Simulation summary

Within DFT-r2SCAN, NaVSe$_{2}$ (space group R$\bar{3}$m) is found to have a mass density of 4.60 g/cm³. When NaVSe2 (R-3m) is measured, the density is 4.63 g/cm³ (type II, NaCrS2 type, 300 K, X-ray density, X-ray diffraction).